DFT results

MS-PBEl predicts that Cd₃Ir₂Ag in P4/mmm has a density of states within about 0.2 eV of the Fermi level of 0.386 states/eV per atom.

SevenNet-l3i5+D3(BJ) (machine-learned potential) predicts that Sr2SF2 in I4/mmm has an elastic constant C44 of 9.53 GPa, a highest zone-centre vibration of the computed cell of 333.9 cm⁻¹, a Poisson's ratio (Hill average) of 0.338, a longitudinal speed of sound in a polycrystal of 4.538 km/s, a transverse speed of sound in a polycrystal of 2.243 km/s and an elastic Debye temperature of 279.2 K.

PBEsol gives ScPS₂Se₂ in C2 an energy of formation of -0.8 eV per atom.

HSE12s gives ordered Ta₁.₅Nb₀.₅Mo in P4/mmm a bulk modulus of 225 GPa.

PBEsol predicts that Ru₄Ni₃PdP₄ in P4̄3m has a bulk modulus of 242 GPa.

PBEsol predicts that LiCo₂GaS₄ in I4̄2m has a volume of 18 Å³ per atom.

PBEsol predicts that Ta₂WNb₃ in Amm2 has a bulk modulus of 210 GPa.

PET-OMAD-S (machine-learned potential) predicts that Pb6Se3TeS2 in C2/m has a volume of 28 Å³ per atom.